{"formula": "Mo native oxide, modeled as a-MoO3 with 4.1 OH/nm²", "case": "reaction C4H10O3P* + H2O → BuPO3H2 + OH* at a full inhibitor layer of butylphosphonic acid (bound by BuPO3H2 + OH* → PC4H10O3* + H2O; 3.4 per nm²), 1.46 nm² supercell, gas pressure 10 Pa", "xc": "transition-state theory on r2SCAN+rVV10", "remark": "this method missed its lab check on layers' densities and losses; from a constrained structure, not a true saddle; one patch of a glass that a learned potential made; with estimated vibrations", "Arrhenius activation energy referenced to the adsorbed state at 250 °C [eV]": 1.38, "log10 of the forward prefactor in s⁻¹ at 250 °C, with the adsorbed state as the initial state": 14.2, "lg(k/s⁻¹) for the reaction starting from the adsorbed state, 250 °C": 0.9, "log10 of the reactive uptake coefficient at 250 °C": -11.2}
{"formula": "pristine W(110)", "case": "reaction [C4H9S]* + Ta(NMe2)5 → NMe2* + [C4H9S]Ta(NMe2)4 (Ta(NMe2)5 = pentakis(dimethylamido)tantalum) at a full inhibitor layer of butanethiol (bound by BuSH → C4H9S* + ½ H2; 6.1 per nm²), less one molecule per cell,, 1.48 nm² supercell, gas pressure 10 Pa", "xc": "transition-state theory on rev-vdW-DF2//r2SCAN+rVV10", "remark": "not checked against measurements; an inhibitor lifts off the surface, over an unknown barrier; from a constrained structure, not a true saddle; the reference layer relaxed to a lower form; with estimated vibrations", "lg(k/s⁻¹) for the reaction starting from the adsorbed state, 250 °C": -73.0}
{"formula": "bare (100) face of TiN", "case": "reaction [C3H5O]* + Ru(tmm)(CO)3 → [C3H5O]Ru(tmm)(CO)2* + CO (Ru(tmm)(CO)3 = tricarbonyl(trimethylenemethane)ruthenium) at a full inhibitor layer of acetone (bound by acetone → C3H5O* + ½ H2; 3.4 per nm²), simulation cell cross-section 1.78 nm²", "xc": "rev-vdW-DF2//r2SCAN+rVV10", "remark": "not checked against measurements; a higher saddle may lie on the way; from a constrained structure, not a true saddle; the constraint may raise the top; the true top may be higher", "apparent barrier (transition state vs. separated reactants) [eV]": 2.46}
{"formula": "amorphous HfO2 with 6.7 OH/nm²", "case": "reaction C7H8N* + H* → toluidine at a full inhibitor layer of p-toluidine (bound by toluidine + OH* → C7H8N* + H2O; 4.2 per nm²), simulation cell cross-section 1.19 nm²", "xc": "optB88-vdW//r2SCAN+rVV10", "remark": "r2SCAN+rVV10 missed its lab check on layers' densities and losses; one patch of a glass that a learned potential made", "energy barrier [eV]": 0.64, "E_rxn, adsorbed final state [eV]": 0.27, "E_rxn, separated final state [eV]": 1.59, "energy cost of desorbing the volatile by-product [eV]": 1.32}
{"formula": "amorphous Al2O3 with 7.2 OH/nm²", "case": "bis(acetylacetonato)dioxomolybdenum adsorbed on a full inhibitor layer of acetic acid (bound by AcOH + OH* → C2H3O2* + H2O; 5.4 per nm²), simulation cell cross-section 1.11 nm²", "xc": "HSE06-D3(BJ)//r2SCAN+rVV10", "remark": "not checked against measurements; crowded by its periodic images; one patch of a glass that a learned potential made; the reference layer relaxed to a lower form; the slab has a lower form", "molecular E_ads, negative for exothermic adsorption [eV]": -0.99}
{"formula": "hydroxylated wurtzite ZnO(0001) (5.6 bridging OH/nm²)", "case": "reaction MoO2Cl2 → MoO2Cl* + Cl* at a full inhibitor layer of (dimethylamino)trimethylsilane (bound by SiMe3(NMe2) + H* → SiC3H9* + C2H7N; 2.8 per nm²), 1.44 nm² supercell, gas pressure 10 Pa", "xc": "transition-state theory on optB88-vdW//r2SCAN+rVV10", "remark": "not checked against measurements; a product has no bond to the surface, and might desorb; a surface atom is drawn up, over an unknown barrier; from a constrained structure, not a true saddle; the polar slab has an unscreened field; the top may be a constrained point on the way into the layer; with estimated vibrations", "log10(k_−1/s⁻¹) for the reverse step at 400 °C": 4.7}
{"formula": "pristine Ru(0001)", "case": "reaction [C2H5S2]* + Ru(tmm)(CO)3 → [C2H5S2]Ru(tmm)(CO)2* + CO (Ru(tmm)(CO)3 = tricarbonyl(trimethylenemethane)ruthenium) at a full inhibitor layer of 1,2-ethanedithiol (bound by ethanedithiol → C2H5S2* + ½ H2; 3.2 per nm²), 1.57 nm² supercell, gas pressure 10 Pa", "xc": "transition-state theory on rev-vdW-DF2//r2SCAN+rVV10", "remark": "not checked against measurements; a spectator ligand has slipped on or left its metal; from a constrained structure, not a true saddle; the top may be a constrained point on the way into the layer; with estimated vibrations", "log10 of the net rate per site in s⁻¹ at 150 °C, ignoring competing reactions": -14.7, "log10 of the net rate per site in s⁻¹ at 250 °C, ignoring competing reactions": -12.2, "log10 of the net rate per site in s⁻¹ at 350 °C, ignoring competing reactions": -10.5}
{"formula": "pristine Mo(110)", "case": "reaction [C6H5N]H* + AlCl3 → [C6H5N]AlCl2* + HCl at a full inhibitor layer of aniline (bound by aniline → C6H6N* + ½ H2; 2.6 per nm²), simulation cell cross-section 1.54 nm²", "xc": "r2SCAN+rVV10", "remark": "not checked against measurements; from a constrained structure, not a true saddle; the products lie above the transition state", "apparent barrier (transition state vs. separated reactants) [eV]": 0.20}
{"formula": "pristine Cu(111)", "case": "(cyclopentadienyl)tris(dimethylamido)hafnium adsorbed on a full inhibitor layer of thiophene (bound by thiophene → C4H3S* + ½ H2; 4.7 per nm²), 1.48 nm² supercell, gas pressure 10 Pa", "xc": "transition-state theory on optB88-vdW//r2SCAN+rVV10", "remark": "not checked against measurements; with estimated vibrations", "log10 θ_mol,eq (fractional, non-reactive) at 250 °C": -8.2}
{"formula": "pristine Ir(111)", "case": "reaction MoO2Cl2 → MoO2Cl* + Cl* at a full inhibitor layer of (dimethylamino)trimethylsilane (bound by SiMe3(NMe2) → SiC5H14N* + ½ H2; 1.9 per nm²), 1.59 nm² supercell, gas pressure 10 Pa", "xc": "transition-state theory on r2SCAN+rVV10", "remark": "not checked against measurements; from a constrained structure, not a true saddle; the inhibitors move aside, over an unknown barrier; the product can fall back, so it assumes a further step that takes 1 s; the top may be a constrained point on the way into the layer; with estimated vibrations", "log10 of the net rate per site in s⁻¹ at 250 °C, ignoring competing reactions": 0.5, "log10 of the net rate per site in s⁻¹ at 400 °C, ignoring competing reactions": -2.4, "log10 of the net rate per site in s⁻¹ at 550 °C, ignoring competing reactions": -4.4}
{"formula": "amorphous SiO2 with 4.1 OH per nm²", "case": "triisobutylaluminium adsorbed on a full inhibitor layer of (dimethylamino)trimethylsilane (bound by SiMe3(NMe2) + H* → SiC3H9* + C2H7N; 2.8 per nm²), 1.45 nm² cell", "xc": "transition-state theory on ωB97M-V//r2SCAN+rVV10", "remark": "not checked against measurements; one patch of a glass that a learned potential made; the slab has a lower form; with estimated vibrations", "decadic logarithm of the molecular desorption rate constant in s⁻¹ at 150 °C": 10.9, "decadic logarithm of the molecular desorption rate constant in s⁻¹ at 250 °C": 12.6}
{"formula": "Ge(100)-(2×1):H with one H per dimer atom", "case": "SiHCl3 adsorbed, simulation cell cross-section 1.28 nm²", "xc": "rev-vdW-DF2//r2SCAN+rVV10", "remark": "not checked against measurements", "molecular E_ads, negative for exothermic adsorption [eV]": -0.27}
{"formula": "amorphous Si3N4 film surface with NH2 and NH site densities of 4.3 and 4.3 nm⁻², respectively", "case": "reaction N-H* + Ru(tmm)(CO)3 → N-Ru(CO)3(tmm·H)* (Ru(tmm)(CO)3 = tricarbonyl(trimethylenemethane)ruthenium) at a full inhibitor layer of pinacolborane (bound by HBpin + H* → BC6H12O2* + H2; 1.7 per nm²), less one molecule per cell,, simulation cell cross-section 1.16 nm²", "xc": "r2SCAN+rVV10", "remark": "not checked against measurements; its edge-sharing tetrahedra may be unusually reactive; one patch of a glass that a learned potential made; the slab has a lower form", "apparent barrier (transition state vs. separated reactants) [eV]": 0.33, "ETS − EIS, with the adsorbed state as initial state (IS) [eV]": 1.12, "change in transition-state energy on inhibition, inhibited minus uninhibited, most favourable site on each surface [eV]": -0.05, "ΔE, separated reactants → adsorbed products [eV]": -0.19}
{"formula": "pristine Co(0001)", "case": "bis(ethylcyclopentadienyl)ruthenium adsorbed on a full inhibitor layer of bis(dimethylamino)dimethylsilane (bound by SiMe2(NMe2)2 → SiC6H17N2* + ½ H2; 0.7 per nm²), simulation cell cross-section 1.47 nm²", "xc": "r2SCAN+rVV10", "remark": "not checked against measurements", "molecular E_ads, negative for exothermic adsorption [eV]": -1.07}
{"formula": "bare Mo(110) versus amorphous SiO2 with 4.1 OH per nm²", "case": "initial uptake of dicarbonyl(cyclopentadienyl)cobalt with no inhibitor, precursor at 10 Pa", "xc": "transition-state theory on rev-vdW-DF2//r2SCAN+rVV10 (no better than guessing on published processes)", "remark": "this method missed its lab check on sticking probabilities; first steps on ideal surfaces, not a film's selectivity; one patch of a glass that a learned potential made; the slab has a lower form; this approach missed its lab check on selectivity; uptake on Mo(110) may be too high; uptake on SiO2 may be too low", "log10 of the relative uptake rate on Mo(110) versus SiO2 at 150 °C": 18.4, "log10 of the relative uptake rate on Mo(110) versus SiO2 at 250 °C": 15.8, "log10 of the relative uptake rate on Mo(110) versus SiO2 at 350 °C": 13.9}
{"formula": "Si0.5Ge0.5(100) with Si–Ge dimers each carrying OH on the Si and H on the Ge, the OH alternating sides along the row", "case": "reaction Ge-H* + MoO2Cl2 → Ge-MoO2Cl* + HCl, simulation cell cross-section 1.22 nm²", "xc": "rev-vdW-DF2//r2SCAN+rVV10", "remark": "not checked against measurements; one random arrangement of the alloy; other bonds change too", "ΔE, separated reactants → adsorbed products [eV]": -0.20, "E(separated products) − E(separated reactants) [eV]": 0.32, "energy cost of desorbing the volatile by-product [eV]": 0.52}
{"formula": "amorphous WO3 with 4.1 × 10¹⁴ OH/cm² (model of W native oxide)", "case": "reaction O-H* + MoO2Cl2 → O-MoO2Cl* + HCl at a full inhibitor layer of trimethoxy(propyl)silane (bound by Si(nPr)(OMe)3 + H* → SiC5H13O2* + CH4O; 2.0 per nm²), simulation cell cross-section 1.46 nm²", "xc": "HSE06-D3(BJ)//r2SCAN+rVV10", "remark": "not checked against measurements; from a constrained structure, not a true saddle; one patch of a glass that a learned potential made", "apparent barrier (transition state vs. separated reactants) [eV]": 0.27, "ETS − EIS, with the adsorbed state as initial state (IS) [eV]": 1.02, "change in transition-state energy on inhibition, inhibited minus uninhibited, most favourable site on each surface [eV]": 0.59}
{"formula": "Si(100)-(2×1), with one NH2 and one H on each dimer, and every NH2 on the same side of the row", "case": "tetrakis(dimethylamido)hafnium adsorbed on a full inhibitor layer of butanethiol (bound by BuSH + NH2* → C4H9S* + NH3; 3.4 per nm²), less one molecule per cell,, 1.18 nm² cell", "xc": "transition-state theory on optB88-vdW//r2SCAN+rVV10", "remark": "not checked against measurements; with estimated vibrations", "kB T² d ln k_des/dT for molecular desorption at 250 °C [eV]": 1.04, "decadic logarithm of the molecular desorption rate constant in s⁻¹ at 150 °C": 6.6, "decadic logarithm of the molecular desorption rate constant in s⁻¹ at 250 °C": 9.0, "decadic logarithm of the molecular desorption rate constant in s⁻¹ at 350 °C": 10.6}
{"formula": "hydroxylated monoclinic ZrO2(-111), with 4.5 bridging OH per nm², carrying the product of Ru(chd)(CO)3 → Ru(chd)(CO)2* + CO", "case": "reaction Ru(chd)(CO)2* + H2 → Ru(chd)(CO)2(H2) (which leaves the surface), simulation cell cross-section 1.33 nm²", "xc": "rev-vdW-DF2//r2SCAN+rVV10", "remark": "not checked against measurements", "ETS − EIS, with the adsorbed state as initial state (IS) [eV]": 0.74, "apparent barrier (transition state vs. separated reactants) [eV]": 0.64, "ΔE, separated reactants → adsorbed products [eV]": 0.18, "E(separated products) − E(separated reactants) [eV]": 0.73, "energy cost of desorbing the volatile by-product [eV]": 0.55}
{"formula": "amorphous TiO2 with 4.1 OH per nm², carrying the product of Ru(acac)2(CO)2 → Ru(acac)2(CO)* + CO", "case": "H2 adsorbed, 1.46 nm² cell, gas at 10 Pa", "xc": "transition-state theory on optB88-vdW//r2SCAN+rVV10", "remark": "not checked against measurements; one patch of a glass that a learned potential made", "log10 θ_mol,eq (fractional, non-reactive) at 250 °C": -7.9}
{"formula": "model of the native oxide film on cobalt, wurtzite CoO(0001) with bridging OH at a surface density of 5.7 nm⁻²", "case": "reaction O-H* + Hf(NMe2)4 → O-Hf(NMe2)3* + HNMe2 (Hf(NMe2)4 = tetrakis(dimethylamido)hafnium) at a full inhibitor layer of 3-hexyne (bound by hexyne + H* → C6H11*; 2.8 per nm²), less one molecule per cell,, simulation cell cross-section 1.40 nm²", "xc": "r2SCAN+rVV10", "remark": "not checked against measurements; the top may be a constrained point on the way into the layer", "apparent barrier (transition state vs. separated reactants) [eV]": -0.44}
{"formula": "NH2/NH3-terminated AlN(0001), with NH2 on 3/4 and NH3 on 1/4 of the topmost Al atoms", "case": "reaction N-H* + HfCp(NMe2)3 → N-Hf(C5H5)(NMe2)2* + HNMe2 (HfCp(NMe2)3 = (cyclopentadienyl)tris(dimethylamido)hafnium), simulation cell cross-section 1.00 nm²", "xc": "HSE06-D3(BJ)//r2SCAN+rVV10", "remark": "not checked against measurements; the polar slab has an unscreened field", "E(separated products) − E(separated reactants) [eV]": -0.21}